Simulation summary

r2SCAN+D3(BJ) gives a sheet of TeSe2 in C2/m (1 layer) an ionization energy of 5.49 eV.
revTPSS predicts that a neutral Nb vacancy (next to 1 C and 5 N) in Nb3CN2 in Cmc21 (24-atom cell) has a density of states within about 0.4 eV of the Fermi level of 0.348 states/eV per atom.
GGA-PBEsol predicts that a Fe dopant on a Ni site (6-fold site) in hexagonal HfNiAl in P$\bar{6}$2m (1 in every 9 substituted) has a substitution energy of 0.94 eV.
r2SCAN meta-GGA gives monoclinic Cu$_{3}$Ni$_{3}$Sn$_{2}$ in Pm a density of states within about 0.4 eV of the Fermi level of 0.484 states/eV per atom and an energy of mixing from Cu3Sn and Ni3Sn in the Pmmn structure of 1.913 meV/atom.
r2SCAN meta-GGA predicts that a neutral vacancy on the Na sublattice (site 1 of 2) in tetragonal Na$_{2}$CdGeSe$_{4}$ in I$\bar{4}$ (pure-element reservoirs, 32-atom supercell) (remark: doubtful: it includes the strain energy of another functional's geometry) has a formation energy of 3.12 eV.
HSE06 hybrid DFT gives a (11$\bar{2}$0) slab of rhombohedral TiTaNb$_{2}$C$_{3}$ in R3m (t$_{film}$ = 7.8 Å) a work function of 3.53 eV.
SevenNet-l3i5 (machine-learned potential) predicts that rhombohedral ordered Mg$_{0.2}$Hg$_{0.8}$Te in R3m has a formation energy of -0.31 eV/atom.
GGA-PBEsol predicts that a (100) slab of tetragonal LaNbMnGe$_{2}$ in I$\bar{4}$m2 (t$_{film}$ = 8.1 Å) has a net magnetic moment of 0.38 μB/atom.
DFT-LDA predicts that monoclinic In$_{2}$ZrF$_{6}$ in C2/m has a hole mass (harmonic mean over directions) of 0.996 m_e.
r2SCAN meta-GGA predicts that a Mn dopant on a Cu site (site 1 of 4) in rhombohedral Ag$_{3}$Cu$_{7}$ in R$\bar{3}$m (dopant: Mn, 14.3%) has a lattice constant a of 2.726 Å, a mean distance from the doped site to its 12 nearest neighbours of 2.659 Å and a change in volume per atom of 2.683 %.
SOGGA predicts that a (001) slab of tetragonal ThPt$_{2}$ in I4/mmm (t$_{film}$ = 14.3 Å) has a work function of 3.56 eV.
GGA-PBEsol predicts that a (110) slab of β-lead dioxide (t$_{film}$ = 7.1 Å) has an electron affinity of 7.23 eV.